Simulation summary

crystal, method, shortest interatomic distance across the interface [Å], interface dipole [eV]
tetragonal Ta2Si(211) on zinc-blende AlSb(110), r2SCAN+rVV10, 2.49, 0.16
rhombohedral Ni3S2(10-11) on rhombohedral CsGeI3(11-20), r2SCAN+rVV10, 2.54, 0.44
tetragonal Zr2Si(101) on loellingite FeAs2(010), r2SCAN+rVV10, 2.47, -1.71
Pm-3m NdZn(100) on R3m KBrO3(11-20), r2SCAN+rVV10, 1.93, -0.87
orthorhombic Nb3B4(001) on monoclinic InTaO4(010), r2SCAN+rVV10, 2.17, 0.83
α2-Ti3Al(10-10) on monoclinic SrBi2O4(100), r2SCAN+rVV10, 1.78, 1.60
monoclinic Ni3Sn4(001) on cubic SrZrO3(100), r2SCAN+rVV10, 2.00, 1.64
L10 MnPt(001) on hexagonal WSe2(0001), r2SCAN+rVV10, 2.56, 0.82
B27-TiB(101) on tetragonal Ag4SiO4(101), r2SCAN+rVV10, 2.01, -0.81
fcc Pd(100) on tetragonal AgLaOS(102), r2SCAN+rVV10, 2.07, 1.00